Calculated properties

| Compound | Symmetry | Functional | Result |
|---|---|---|---|
| ZnIn₆Bi | No. 12 | r²SCAN | unsigned quadrupole coupling constant (QCC) of Bi 150 MHz; position of the highest-frequency peak in the bismuth NQR spectrum 24.4 MHz |
| Y₂NiPd | No. 11 | r²SCAN | unsigned quadrupole coupling constant (QCC) of Pd 80.7 MHz; position of the highest-frequency peak in the palladium NQR spectrum 22.1 MHz |
| La₂Ir₄GaSn₃ | No. 115 | r²SCAN | unsigned quadrupole coupling constant (QCC) of Ga 7.42 MHz; position of the highest-frequency peak in the gallium NQR spectrum 3.71 MHz |
| Ba2Au4GeSb3 | P-4m2 | r2SCAN+rVV10 | unsigned quadrupole coupling constant (QCC) of Ge 53.7 MHz; position of the highest-frequency peak in the germanium NQR spectrum 8.95 MHz |
| Y₃Zn₂In₂ | No. 12 | r²SCAN | unsigned quadrupole coupling constant (QCC) of In 210 MHz; position of the highest-frequency peak in the indium NQR spectrum 35.0 MHz |
| CsRb₂BiBr₆ | No. 14 | r2SCAN+rVV10 | unsigned quadrupole coupling constant (QCC) of Rb 9.04 MHz; position of the highest-frequency peak in the rubidium NQR spectrum 4.67 MHz; V_zz(Bi) -5.15 ×10²¹ V/m²; Bi quadrupolar asymmetry parameter η_Q 0.60; unsigned quadrupole coupling constant (QCC) of Bi 52.6 MHz; position of the highest-frequency peak in the bismuth NQR spectrum 8.50 MHz |
| Ba₂MgIr₄Si₄ | No. 63 | r²SCAN | unsigned quadrupole coupling constant (QCC) of Mg 15.7 MHz; position of the highest-frequency peak in the magnesium NQR spectrum 4.64 MHz |
| Ti₂Ir₉Zn | No. 123 | r²SCAN | unsigned quadrupole coupling constant (QCC) of Zn 4.56 MHz; position of the highest-frequency peak in the zinc NQR spectrum 1.37 MHz |
| MgGaVO₄ | No. 76 | r2SCAN+U | unsigned quadrupole coupling constant (QCC) of Ga 9.13 MHz; position of the highest-frequency peak in the gallium NQR spectrum 5.17 MHz; V_zz(V) -8.36 ×10²¹ V/m²; V quadrupolar asymmetry parameter η_Q 0.12; unsigned quadrupole coupling constant (QCC) of V 10.5 MHz; position of the highest-frequency peak in the vanadium NQR spectrum 2.25 MHz |
| Mg₂NiZn | No. 44 | r²SCAN | unsigned quadrupole coupling constant (QCC) of Zn 7.77 MHz; position of the highest-frequency peak in the zinc NQR spectrum 2.32 MHz |
| Sr₄GaMoO₈ | No. 65 | r2SCAN+U | unsigned quadrupole coupling constant (QCC) of Mo 7.01 MHz; position of the highest-frequency peak in the molybdenum NQR spectrum 1.97 MHz |
| V₂Pd₈Sb | No. 12 | r²SCAN | unsigned quadrupole coupling constant (QCC) of Sb 120 MHz; position of the highest-frequency peak in the antimony NQR spectrum 32.9 MHz |
| Zr₆PdGe₂ | No. 189 | r²SCAN | unsigned quadrupole coupling constant (QCC) of Ge 23.2 MHz; position of the highest-frequency peak in the germanium NQR spectrum 3.87 MHz |
| TaNb2B6 | P6/mmm | r²SCAN | unsigned quadrupole coupling constant (QCC) of Nb 34.4 MHz; position of the highest-frequency peak in the niobium NQR spectrum 5.74 MHz; V_zz(B) 0.06 ×10²¹ V/m²; B quadrupolar asymmetry parameter η_Q 0.41; unsigned quadrupole coupling constant (QCC) of B 0.063 MHz; position of the highest-frequency peak in the boron NQR spectrum 0.033 MHz |
| MgCuIn₂ | No. 99 | r²SCAN | unsigned quadrupole coupling constant (QCC) of Cu 0.221 MHz; position of the highest-frequency peak in the copper NQR spectrum 0.110 MHz |
| GdPtSbO₆ | No. 149 | r²SCAN | unsigned quadrupole coupling constant (QCC) of Sb 81.1 MHz; position of the highest-frequency peak in the antimony NQR spectrum 24.3 MHz; V_zz(O) -11.7 ×10²¹ V/m²; O quadrupolar asymmetry parameter η_Q 0.65; unsigned quadrupole coupling constant (QCC) of O 7.24 MHz; position of the highest-frequency peak in the oxygen NQR spectrum 2.03 MHz |
| Sr₂Pd₄InBi₃ | No. 115 | r2SCAN+rVV10 | unsigned quadrupole coupling constant (QCC) of In 112 MHz; position of the highest-frequency peak in the indium NQR spectrum 18.7 MHz |
| indium(I) tetrafluoroborate | No. 31 | r²SCAN | unsigned quadrupole coupling constant (QCC) of B 0.147 MHz; position of the highest-frequency peak in the boron NQR spectrum 0.073 MHz |
| BaMgPt | P4/nmm | r²SCAN | unsigned quadrupole coupling constant (QCC) of Mg 2.55 MHz; position of the highest-frequency peak in the magnesium NQR spectrum 0.765 MHz |
| CsRbPo₅ | No. 8 | r2SCAN+rVV10 | unsigned quadrupole coupling constant (QCC) of Rb 4.92 MHz; position of the highest-frequency peak in the rubidium NQR spectrum 2.49 MHz |
| MnPdTe₃ | No. 6 | r2SCAN+rVV10 | unsigned quadrupole coupling constant (QCC) of Pd 38.0 MHz; position of the highest-frequency peak in the palladium NQR spectrum 11.1 MHz |
| copper bismuth oxide | No. 139 | r2SCAN+U | unsigned quadrupole coupling constant (QCC) of Cu 26.7 MHz; position of the highest-frequency peak in the copper NQR spectrum 13.4 MHz |
| MnCoPt₃ | No. 63 | r²SCAN | unsigned quadrupole coupling constant (QCC) of Co 39.7 MHz; position of the highest-frequency peak in the cobalt NQR spectrum 8.50 MHz |
| Mg₂NiSn | No. 194 | r²SCAN | unsigned quadrupole coupling constant (QCC) of Ni 8.35 MHz; position of the highest-frequency peak in the nickel NQR spectrum 4.17 MHz; V_zz(Sn) 24.7 ×10²¹ V/m²; Sn quadrupolar asymmetry parameter η_Q 0.00 |